Calculated properties

| Formula | System | Method | Remark | Result |
|---|---|---|---|---|
| an isolated pair of neutral Br and Re atoms | lowest electronic state found, relative to the separate atoms | scalar-relativistic LDA | not checked against measurements; lacks spin-orbit coupling, which matters here | interaction potential at an internuclear distance of 1.1 Å 130.0 eV; interaction potential at an internuclear distance of 1.2 Å 81.46 eV; interaction potential at an internuclear distance of 1.3 Å 50.89 eV; interaction potential at an internuclear distance of 1.4 Å 31.38 eV; interaction potential at an internuclear distance of 1.5 Å 18.83 eV; interaction potential at an internuclear distance of 1.6 Å 10.53 eV |
| gallium–antimony neutral-atom pair in isolation | lowest state found, E(AB) − E(A) − E(B) | scalar-relativistic MP2 | not checked against measurements | interaction potential at an internuclear distance of 0.8 Å 461.3 eV; interaction potential at an internuclear distance of 0.9 Å 280.3 eV; interaction potential at an internuclear distance of 1 Å 170.7 eV; interaction potential at an internuclear distance of 1.1 Å 105.5 eV; interaction potential at an internuclear distance of 1.2 Å 66.35 eV; interaction potential at an internuclear distance of 1.3 Å 42.24 eV |